Simulation summary

FeHfP (Pnma) by HSE06 => electronic density of states near the Fermi level (within about 0.4 eV) 0.451 states/eV per atom
SrMg2Rh2 (P4/mbm), (100) surface, 3.9 Å film by HISS => calculated E_gap 0.00 eV
tetragonal rutile stannic oxide, P dopant on an O site (P(O)), 3.12% P doping by r2SCAN => a 4.815 Å, cell length c 3.222 Å, average distance from the impurity site to the 3 nearest atoms 2.362 Å, volumetric strain based on volume per atom 3.014 %
AlZnAg₂Sc₄ (R-3m), neutral Al-on-Sc antisite (Al(Sc)) (8-fold site), supercell of 32 atoms by HSE06 => electronic density of states near the Fermi level (within about 0.4 eV) 0.510 states/eV per atom